At the r²SCAN level, La3Nd2Ge3 (space group P63/mcm) shows a shear modulus G of 27 GPa and a tensile modulus of 70 GPa.
At the r²SCAN level, GeSi$_2$N$_4$ (space group P6$_3$/m) shows a shear modulus G of 115 GPa and a tensile modulus of 295 GPa.
At the r²SCAN+rVV10 level, Heusler SnHfRu$_2$ shows a shear modulus G of 126 GPa and a tensile modulus of 319 GPa.
According to r²SCAN, intermetallic Fe$_5$Al$_4$ (space group I4/mmm) has a shear modulus G of 62 GPa and a tensile modulus of 161 GPa.
At the GGA-PBEsol level, palladium platinum telluride (Pd$_5$PtTe$_4$) (space group C2) shows a shear modulus G of 36 GPa and a tensile modulus of 96 GPa.
At the r²SCAN+rVV10 level, magnesium zinc rhenium telluride (Mg$_{12}$Zn$_3$ReTe$_{16}$) (space group I$\bar{4}$3m) shows a shear modulus G of 14 GPa and a tensile modulus of 38 GPa.
According to r²SCAN, Ni$_{12}$Si$_3$As (space group Im$\bar{3}$m) has a shear modulus G of 111 GPa and a tensile modulus of 288 GPa.
At the r²SCAN level, zirconium aluminum germanide (ZrAl$_2$Ge) (space group I4/mmm) shows a shear modulus G of 51 GPa and a tensile modulus of 131 GPa.